transition-state theory on optB88-vdW//r2SCAN+rVV10 gives (2,4-dimethylpentadienyl)(ethylcyclopentadienyl)ruthenium adsorbed on a full inhibitor layer of 3-hexyne (bound by hexyne → C6H9* + ½ H2; 3.2 per nm²), less one molecule per cell, on bare ruthenium(0001) (A = 1.57 nm², P = 10 Pa) (remark: not checked against measurements; with estimated vibrations) a log10 of the equilibrium fractional coverage by the intact molecule, ignoring reactions (250 °C) of -8.2.

PBE0-D3(BJ) predicts that the gas-phase reaction BiH2(tBu) → BiH + isobutane (remark: not checked against measurements; spin-orbit coupling is treated only roughly) has a reaction enthalpy at 298 K of -18.4 kJ/mol and a reaction entropy at 298 K and 1 bar of 131 J/(mol K).

r²SCAN gives Pca2₁ HfO2 with 12.5% Dy on cation sites, compensated by vacancies on 3.12% of O sites (zero stress, single Hf28Dy4O62 SQS, single domain, axis 1 ∥ long axis, axis 3 ∥ P (fluorite reference)) (remark: not checked against measurements) an elastic constant C44 of 79 GPa, an elastic constant C55 of 61 GPa and an elastic constant C66 of 104 GPa.

HSE06 on r2SCAN geometries gives an O atom (bonded to 2 In and 1 Zn at 1.94 to 2.19 Å) in low-density amorphous structure of InGaZnO4 at 5.24 grams per cubic centimetre (non-defective cell, melt-quench realization 8) (remark: such values missed their lab check; a learned potential made the glass) a quadrupole coupling C_Q of ¹⁷O of 5.56 MHz.

optB88-vdW//rev-vdW-DF2 predicts that the NiSi(010) surface step PH2(ad) → PH(ad) + H(ad) (Ni/Si-terminated, cell edges b < a < c) (remark: the same calculation in rev-vdW-DF2 missed its lab check) has an activation barrier from the adsorbed reactant of 0.25 eV.

DD-PBE0 on r2SCAN+rVV10 geometries gives rutile TiO2 with 1 Al for Ti and 1 Ta for Ti in 8 formula units (lowest arrangement found, (101) film clamped to the lattice of IrO2, space group P1) (remark: not checked against measurements; for one orientation of the dopants) a computed band gap of 3.37 eV.

r2SCAN-D4/SMD//B3LYP-D4 gives the wet-etch reaction in which HCl in water breaks the Si-Si bond of silicon modeled as a SiH(SiH3)2-SiH3 cluster (explicit solvation by 3 extra waters, 1 molar etchant in preassociated form, direct channel, not via an adduct) (remark: this method missed its lab check) a Gibbs energy of the reactant complex relative to the separated reactants (25 °C) of 32.1 kJ/mol, a Gibbs energy of the transition state relative to the separated reactants (Si-Cl forms, Si-Si breaks and H transfer, 25 °C) of 144.5 kJ/mol and a Gibbs energy of the product complex relative to the separated reactants (25 °C) of 3.2 kJ/mol.

detailed balance with unit sticking on r2SCAN+rVV10//rev-vdW-DF2 predicts that CH3CH2CH2CH3(ads) on HfSi(210) (Si-term., b < c < a) (remark: the same calculation in rev-vdW-DF2 missed its lab check on binding energies) has a log10 of the desorption rate constant in s⁻¹ (200 °C) of 10.0, a log10 of the desorption rate constant in s⁻¹ (300 °C) of 11.0 and a log10 of the desorption rate constant in s⁻¹ (400 °C) of 11.6.

r2SCAN-D4//PBE0-D3(BJ) gives the gas-phase reaction MoCl4 + H2 → MoHCl3 + HCl (remark: not checked against measurements) a reaction enthalpy at 298 K of 108.4 kJ/mol.

HSE06 predicts that interstitial C in zinc-blende GaAs in F-43m (remark: a lower state may be missing; this method missed its lab check on levels) has a zero phonon line (electron capture at charge +1) of 0.80 eV and a relaxation energy (electron capture at charge +1) of 0.77 eV.

ωB97M-V//r2SCAN+rVV10 with a CCSD(T) cluster correction gives the etch step (*O)3Si(OH) + HF(g) + MeOH(g) → (*O)3SiF + CH3OH(g) + H2O(g) (HF replacing OH, with MeOH as the proton's relay) on amorphous SiO2 with 4.1 OH per nm² (at a site where one Si atom starts bonded to O at 1.59, O at 1.61, O at 1.64, O at 1.65 Å, 1.45 nm² cell) (remark: not checked against measurements; one patch of a glass that a learned potential made; one site of one small amorphous model; the surface is metastable, as it has a lower form) a co-adsorption energy of both molecules before reaction (negative if bound) of -1.29 eV, a reaction energy (from the separated reactants to the separated products) of -0.12 eV and a reaction energy (from the separated reactants to the adsorbed products, before desorption) of -0.91 eV.

r2SCAN+rVV10 gives a freestanding HfO2 membrane with (001) faces and 6 cation layers, derived from the monoclinic P21/c polymorph (NH groups replacing surface oxygen one for one, 2 per 26 Å² on each face) (remark: not checked against measurements) a mean bond length in cation layer 1 (counted from the surface, mean of both faces) of 2.073 Å, a mean bond length in cation layer 2 (counted from the surface, mean of both faces) of 2.130 Å and a mean bond length in cation layer 3 (counted from the surface, mean of both faces) of 2.123 Å.

r2SCAN+rVV10 predicts that the short-circuited Ru(0001)/Pca2_1-Hf0.5Zr0.5O2(111)/Ru(0001) heterostructure (6 cation planes thick, ordered alloy, hcp Ru strained to fit the film, abrupt single-domain model, polarization counted from cubic fluorite, with Ta in place of all the outermost cations and 1/2 O added for each outermost cation at its top interface, polarized toward the top interface) (remark: the same calculation in HSE06 missed its lab check; the film became distorted at an interface) has an electron barrier (interface that the polarization points away from) of 1.71 eV, an electron barrier (interface that the polarization points toward) of 1.27 eV, a hole barrier (interface that the polarization points away from) of 2.86 eV and a hole barrier (interface that the polarization points toward) of 3.30 eV.

HSE06 on r2SCAN geometries gives an In atom (bonded to 5 O; 2.50 Å from the defect) at interstitial H (charge +1; as a hydroxyl; nearest metals In at 2.5 Å, In at 2.6 Å, In at 2.7 Å, In at 2.9 Å and In at 3.0 Å) in In-Zn-O in the amorphous phase (In:Zn at. ratio 5:1) (remark: such values missed their lab check, which had only other elements; a learned potential made the glass) a quadrupole coupling C_Q of ¹¹⁵In of 341 MHz.

rev-vdW-DF2//r2SCAN+rVV10 gives the reaction [C4H9S]* + Hf(NMe2)4 → NMe2* + [C4H9S]Hf(NMe2)3 (Hf(NMe2)4 = tetrakis(dimethylamido)hafnium) at a full inhibitor layer of butanethiol (bound by BuSH → C4H9S* + ½ H2; 5.6 per nm²), less one molecule per cell, on bare copper(110) (1.08 nm² supercell) (remark: not checked against measurements; a higher saddle may lie on the way; a surface atom is drawn up, over an unknown barrier; an inhibitor lifts off the surface, over an unknown barrier; from a constrained structure, not a true saddle; the true top may be higher) a transition-state energy (relative to the separated reactants) of 1.70 eV and an activation barrier (from the adsorbed state) of 2.36 eV.

RPBE//rev-vdW-DF2 predicts that H2 on PF3/Ir(111) at a precoverage of 2.9 PF3/nm² (surface cell area 1.03 nm²) (remark: the same calculation in rev-vdW-DF2 missed its lab check on clean surfaces) has an adsorption energy (negative if bound) of -0.04 eV and a change in adsorption energy from the clean surface (positive if weaker) of -0.07 eV.

HSE06 predicts that the point defect Ga_P in zinc-blende indium(III) phosphide (total magnetic moment 1 μB for q = -1 and 0 μB for q = -2) has a mass-weighted displacement ΔQ between the charge states (-1/-2) of 3.02 amu^½ Å and a largest displacement of an atom between the charge states (-1/-2) of 0.12 Å.

one-shot HSE06 on r2SCAN+rVV10 orbitals and geometries predicts that free-standing rs-MgO(110) (bulk space group Fm-3m, thickness of 10 cation layers) (2 by 2 cell, top and bottom faces each with 2 × (O removed, NH put in its place) per 50 Å² cell) (remark: not checked against measurements; sensitive to the arrangement of H) has a change in ionisation energy from the bare film (from the bulk band edge, mean of both faces) of 0.17 eV.

rev-vdW-DF2 on r2SCAN+rVV10 geometries predicts that single Zn atom on Se-deficient freestanding monolayer 1H-WSe2, two neighbouring Se atoms removed from the top surface (remark: the same calculation in r2SCAN+rVV10 missed its lab check) has a binding energy (at its deepest site, against the free atom, positive if bound) of 0.40 eV, an energy relative to the free atom (at the transition state for passing through) of 2.49 eV, an energy relative to an adatom on the pristine sheet (at its deepest site) of -0.26 eV and an energy relative to an adatom on the pristine sheet (at the transition state for passing through) of 2.63 eV.

PBEsol + dilute-defect thermodynamics with r2SCAN vibrations gives the point defect Ti_Al in Al2Ti in Cmmm, #65 (Wyckoff multiplicity 2, site symmetry mmm, lowest such form found, a < b) (remark: not checked against measurements) a log10 of the equilibrium concentration per lattice site at 400 °C (stoichiometric crystal) of -8.2, a log10 of the equilibrium concentration per lattice site at 400 °C (0.2 at.% excess Al) of -13.6 and a log10 of the equilibrium concentration per lattice site at 400 °C (0.2 at.% excess Ti) of -2.7.

LDA gives Ruddlesden-Popper Sr2TiO4 ((001) film clamped to the lattice of SrRuO3, space group I4/mmm, the ideal Ruddlesden-Popper cell's axes a ≤ b, single domain at 0 K and fixed strain) (remark: the same calculation in r2SCAN+rVV10 missed its lab check) a permittivity between fields of ±1 MV/cm (normal to the film) of 17.8, a polarization induced by 1 MV/cm (normal to the film) of 1.49 μC/cm² and an energy density stored at 1 MV/cm (normal to the film) of 0.74 J/cm³.

ωB97M-V/C-PCM//B3LYP-D4 predicts that Ge–H bond breaking by F⁻ attack on GeH(SiH3)F-H in water (cluster model for SiGe) (1 M etchant, 3 more waters treated explicitly, associative channel) (remark: this method missed its lab check) has a Gibbs energy of the reactant complex relative to the separated reactants (25 °C) of 42.2 kJ/mol, a Gibbs energy of the first transition state relative to the separated reactants (Ge-O forms and 2 H transfers, 25 °C) of 53.9 kJ/mol, a Gibbs energy of the intermediate relative to the separated reactants (adduct, 25 °C) of 29.8 kJ/mol, a Gibbs energy of the second transition state relative to the separated reactants (Ge-F forms, Ge-H breaks and 2 H transfers, 25 °C) of 140.7 kJ/mol and a Gibbs energy of the product complex relative to the separated reactants (25 °C) of -16.0 kJ/mol.

r2SCAN ΔSCF on r2SCAN+rVV10 geometries gives a surface Ni atom (bonded to 6 Al and 3 Ni, and to N of the adsorbate; 0.1 Å below the adsorbate-free surface's top heavy atom; one of 2 alike) beside intact adsorbed NO on pristine NiAl (110) facet (1.08 nm⁻² coverage) (remark: its lab check passed, but had no case like this) a core-level Ni 2p3/2 binding energy (from the Fermi level, calibrated to one measured line) of 852.73 eV, a core-level Ni 2p3/2 binding-energy shift (relative to the substrate's own line) of -0.14 eV, an initial-state part of the Ni 2p3/2 shift (relative to the substrate's own line) of -0.01 eV and a final-state (screening) part of the Ni 2p3/2 shift (relative to the substrate's own line) of -0.13 eV.

HSE06 + Boltzmann transport with a constant relaxation time gives Y3AlC3 in Pmma, #51 (at the r2SCAN equilibrium geometry, lattice constants ordered b < a < c) (remark: the same calculation in r2SCAN missed its lab check on Hall coefficients for a constant mean free path; without dispersion, so weakly bound layers or chains may lie too far apart; the mean Hall coefficient's sign depends on the scattering that is assumed; so anisotropic that a polycrystal's value can lie far from the mean) an ordinary weak-field Hall coefficient at 295 K (negative if electron-like) (field along a) of 0.835 ×10⁻¹⁰ m³/C, an ordinary weak-field Hall coefficient at 295 K (negative if electron-like) (field along b) of -3.66 ×10⁻¹⁰ m³/C, an ordinary weak-field Hall coefficient at 295 K (negative if electron-like) (field along c) of 0.158 ×10⁻¹⁰ m³/C and an ordinary weak-field Hall coefficient at 295 K (negative if electron-like) (averaged over directions) of -0.888 ×10⁻¹⁰ m³/C.

HSE06-D3(BJ)//r2SCAN+rVV10 with a ωB97M-V cluster correction predicts that the etch step (*Si)SiH2Cl + HF(g) + H2O(g) → *SiH + H2O(g) + SiH2ClF(g) (HF breaking the last Si-Si back bond, with H2O as the proton's relay) on H-covered Si(111) with one adatom bound to each topmost Si (1.15 nm² surface cell) (remark: not checked against measurements) has a co-adsorption energy of both molecules before reaction (negative if bound) of -0.65 eV, a reaction energy (from the separated reactants to the separated products) of -1.04 eV, a reaction energy (from the separated reactants to the adsorbed products, before desorption) of -1.52 eV and a desorption energy of both gaseous products of 0.48 eV.

CCSD(T)//ωB97X-D3(BJ) predicts that gaseous TaCl (name: tantalum monochloride) (remark: not checked against measurements; a ground state's spin is unsure) has a vertical electron affinity of 1.09 eV and an adiabatic electron affinity of 1.15 eV.

ωB97M-V//ωB97X-D3(BJ) gives Br atom loss from gas-phase IrClBr3⁻ to give IrClBr2⁻ (remark: not checked against measurements; a ground state's spin is unsure) a dissociation energy at 0 K of 2.71 eV.

HSE06 on r2SCAN geometries gives an O atom (neighbours Ga at 1.83 Å (which has 5 O), In at 2.08 Å (4 O), In at 2.18 Å (6 O); 3.08 Å from the defect) at an O vacancy (charge +1; the missing O was bonded to 4 In; nearest metals In at 1.9 Å, In at 2.2 Å, In at 2.3 Å, In at 2.4 Å and Ga at 3.4 Å) in amorphous In-Ga-Zn-O (In:Ga:Zn = 3:1:2) (remark: a learned potential made the glass; it may ionize in a larger cell) a net s spin on the atom (in its PAW sphere) of 0.005 electrons and a net p spin on the atom (in its PAW sphere) of 0.065 electrons.

scalar-relativistic LDA gives an isolated pair of neutral Re atoms (lowest electronic state found, head-on collision, by centre-of-mass energy) (remark: not checked against measurements) a distance of closest approach (at 300 eV) of 0.981 Å, a distance of closest approach (at 1000 eV) of 0.760 Å and a distance of closest approach (at 3000 eV) of 0.579 Å.

ωB97M-V//ωB97X-D3(BJ) gives the gas-phase dissociative electron attachment e⁻ + AsH2(iPr) → AsH2⁻ + iPr (remark: not checked against measurements) a thermochemical threshold energy at 0 K of 1.24 eV.

ωB97M-V/SMD//B3LYP-D4 predicts that the first transition state in the aqueous cleavage of the Si-Ge bond of SiH(GeH3)(SiH3)-GeH3 (a cluster model of SiGe) by OH⁻ (3 further explicit waters, etchant at 1 mol/L, direct path with no adduct; at this point: Si-O forms, Si-Ge breaks and H transfer) has a Si-Ge Wiberg bond order (bond to the leaving group) of 0.90, an intrinsic atomic orbital charge on the central Si of 0.22 e, an intrinsic atomic orbital charge on the leaving Ge of 0.13 e and a Si-O Wiberg bond order (forming bond) of 0.11.

r2SCAN+rVV10 predicts that a w-Al0.67Sc0.33N(0001) capacitor (Pt(111) electrodes, shorted, V = 0) (8 cation planes thick, ordered alloy with zigzag chains of the rarer cation, fcc Pt strained to fit the film, abrupt single-domain model, with 1/3 N added for each outermost cation at its top interface, polarized toward the top interface, at the interface that the polarization points toward) (remark: not checked against measurements) has a distance from the film's outermost cations to the electrode's first plane of 2.71 Å, a buckling of the electrode's first plane of 0.13 Å, a Bader charge of the nearer half of the electrode of -1.57 e/nm², a mean Bader charge of the film's outermost N of -1.90 e and a greatest height of the film's N beyond its outermost cations of 1.72 Å.